formula; space group; case; method; result; experiment
ordered Bi2Te2.5S0.5; Cm; -; r2SCAN+D4; compression modulus 26 GPa; -
chalcopyrite cadmium tin phosphide; -; -; HSE06; calculated direct gap Eg^dir 1.20 eV; band gap 1.23 eV (77 K, direct, A transition, photoluminescence)
Ta8W; I4/mmm; (301) surface; r2SCAN+rVV10; specific surface energy 2.96 J/m^2; -
wurtz-kesterite SnZnLi2S4; -; -; r2SCAN; E_form -1.05 eV/atom; -